Calculated properties

Crystal	Symmetry	System	Theory	Remark	Result
IrF adsorbed on Ir(111) with an N precoverage of 3.9 nm⁻²	-	1.03 nm² cell	rev-vdW-DF2	-	net Bader charge on the adsorbate -0.08 e; work function change on adsorption 0.37 eV; highest harmonic wavenumber of the adsorbate 626 cm-1
amorphous Ga2O3	-	Ga atom (bonded to 5 O; 3.58 Å from the defect) at an O vacancy (charge +2; the missing O was bonded to 3 Ga; nearest metals Ga at 1.9 Å, Ga at 1.9 Å, Ga at 2.0 Å, Ga at 3.1 Å and Ga at 3.2 Å)	HSE06 on r²SCAN geometries	such values missed their lab check; a learned potential made the glass	quadrupole coupling C_Q of ⁷¹Ga -17.6 MHz
wurtzite ZnO	P63mc	K on Zn's site, charge -1, no free-carrier scattering, averaged over directions	r²SCAN + T-matrix and Boltzmann transport	this method missed its lab check on dopants that give free carriers; the defect's scattering is probably a little low	threshold defect concentration (lowering the lattice thermal conductivity at 300 K by 10%) 1.2e+19 cm⁻³; threshold defect concentration (lowering the lattice thermal conductivity at 300 K by 50%) 2.1e+20 cm⁻³
(110)-oriented germanium in which every top surface atom carries one H atom	-	etch step (*Ge)(*GeH)2Ge(OH) + HF(g) → (*Ge)(*GeH)GeF(OH) + *GeH2 (HF breaking the Ge-Ge chain bond), 1.36 nm² cell	transition-state theory on RPBE//r²SCAN+rVV10	r2SCAN+rVV10 missed its lab check on barriers	log10 of the rate of crossing the barrier in s⁻¹ (from the gas at 1 Torr, per free site, 25 °C) -27.4; log10 of the rate of crossing the barrier in s⁻¹ (from the gas at 1 Torr, per free site, 250 °C) -14.5; log10 of the rate of crossing the barrier in s⁻¹ (from the gas at 1 Torr, per free site, 600 °C) -7.5; log10 of the rate constant of crossing the barrier in s⁻¹ (from the adsorbed state, 25 °C) -22.2; log10 of the rate constant of crossing the barrier in s⁻¹ (from the adsorbed state, 250 °C) -7.5; log10 of the rate constant of crossing the barrier in s⁻¹ (from the adsorbed state, 600 °C) 0.5
tantalum(III) nitride	P-62m	vacancy-mediated vanadium diffusion, on Ta's site, paired with a vacancy of Ta	RPBE on r²SCAN geometries	not checked against measurements; may not be converged with the cell's size	solute-vacancy binding energy (positive if they attract) -0.01 eV
As-doped 2H-MoS2 (P63/mmc) with 1.56% of S sites substituted (5.8×10²⁰ cm⁻³)	-	bulk layered crystal, periodic array of neutral dopants, at the undoped r2SCAN+rVV10 lattice, no spin-orbit coupling	HSE06 on r²SCAN+rVV10 geometries	not checked against measurements	dopant scattering potential for holes (rms matrix element times cell volume, between states 0.57 Å⁻¹ apart and 0.48 eV from the band edge) 82 eV Å³
amorphous In2O3	-	In atom (bonded to 6 O at 2.06 to 2.64 Å), defect-free, quenched sample 5	r²SCAN with semicore states	such values missed their lab check, which had only other elements; a learned potential made the glass	quadrupole coupling C_Q of ¹¹⁵In -363 MHz
amorphous Ga-Zn-O with Ga:Zn = 2:1	-	Ga atom (bonded to 4 O; 3.19 Å from the defect) at an O vacancy (charge +2; the missing O was bonded to 3 Ga; nearest metals Ga at 1.9 Å, Ga at 1.9 Å, Ga at 2.1 Å, Ga at 3.2 Å and Zn at 3.5 Å)	HSE06 on r²SCAN geometries	such values missed their lab check; a learned potential made the glass; includes a lasting rearrangement of the glass	quadrupole coupling C_Q of ⁷¹Ga 20.0 MHz
aqueous Si(GeH3)(OH)F-GeH3 + OH⁻ reaction (Si–Ge cleavage, SiGe cluster model)	-	3 further explicit waters, etchant at 1 mol/L, associative path	ωB97M-V/C-PCM//B3LYP-D4	this method missed its lab check; ωB97M-V's barriers for Ge and SiGe are far above those from measured etch rates	Gibbs energy barrier at 25 °C (largest rise from the reactants or any minimum reached first) 41.1 kJ/mol; log10 of the Eyring rate per bond in s⁻¹ (25 °C, 1 mol/L of etchant) 5.6
interstitial H in amorphous SnO2	-	charge -1, with H bonded to Sn at 1.71 Å, and 2.34 Å from the nearest O	r²SCAN	a learned potential made the glass; this method's wavenumbers just missed their lab check	highest harmonic wavenumber of H 1924 cm-1; Bader charge of H -0.31 e
a-Y2Si2O7	-	one Kr atom, at one cell's bottleneck, in a ring of 4 Y, 3 Si and 7 O atoms, centred 0.24 Å from the nearest atom of the undisturbed glass, closest contact Kr to O 2.57 Å	r²SCAN on r²SCAN+rVV10 geometries	not checked against measurements; a learned potential made the glass; bonds of the glass change; a lower path may be missing	barrier to permeation (highest point of the easiest path through the glass, relative to the free gas) 4.89 eV; barrier to diffusion (highest point of the easiest path through the glass, relative to the lowest site) 3.94 eV
HfZrO4	Pc	N on O's site next to N on O's site, polar orthorhombic phase, Hf and Zr in alternate (001) planes, charge +3, spin 1/2, on the O site with 2 Hf and 1 Zr at a mean 2.11 Å and the O site with 2 Hf and 2 Zr at a mean 2.19 Å, about C1 symmetry, nucleus: N with 1 N at 1.17 Å, 1 Hf at 2.21 Å and 1 Zr at 2.26 Å, part of the defect, 1.17 Å from the atom with the most spin	r²SCAN on HSE06 geometries	-	quadrupole coupling eQVzz/h of ¹⁴N 4.47 MHz; net spin on the atom (in its Voronoi cell) 0.303 electrons
MoO2I2* → MoOI2* + O* on the Mo/Si-terminated (110) surface of tetragonal MoSi2	-	-	harmonic transition-state theory on RPBE//rev-vdW-DF2	it probably has a faster way to split; no saddle, as the path falls straight to the products	log10 of the forward rate constant in s⁻¹ (200 °C) 10.8; log10 of the forward rate constant in s⁻¹ (300 °C) 11.0; log10 of the forward rate constant in s⁻¹ (400 °C) 11.1; log10 of the backward rate constant in s⁻¹ (300 °C, per site at unit coverages) 10.0; log10 of the reaction probability per collision from the gas (300 °C) 0.0
Ti-for-Si substitution at the Σ5 (310)[001] STGB of fluorite CoSi2	-	one solute atom per 0.89 nm²	RPBE	not checked against measurements; the host has moments that may be an artifact; the fracture surfaces are metastable	Rice-Wang change in the work of separation per solute atom (negative if embrittling) (solute left where the cleavage finds it) 0.51 eV
amorphous ZrF4	-	reaction Zr* + F* + SiI4(g) → ZrI* + SiFI3(g) at a top Zr atom (originally bonded to 6 F), 1.39 nm² cell	RPBE//r²SCAN+rVV10	not checked against measurements; one site of one small amorphous model	reaction energy of the ligand's uptake 0.01 eV
gallium mononitride	-	mercury-for-gallium substitution (Hg_Ga), charge 0, spin 1/2, about Cs symmetry, nucleus: Ga with 4 N at 1.94 to 1.95 Å, 1.95 Å from the atom with the most spin	DD-PBE0 on HSE06 geometries	the isotropic part lacks core polarization	isotropic ⁶⁹Ga hyperfine coupling a -74.6 MHz; axial ⁶⁹Ga hyperfine coupling b (A∥ = a + 2b) 2.04 MHz